Sc6Co3InGa2 [Cmmm] | DFT-PBEsol | energy of mixing from Sc2CoIn and Sc2CoGa in the P4/mmm structure: 14.12 meV/atom | Poisson's ratio (Hill average): 0.282 | longitudinal speed of sound in a polycrystal: 5.385 km/s | transverse speed of sound in a polycrystal: 2.968 km/s | elastic Debye temperature: 382.4 K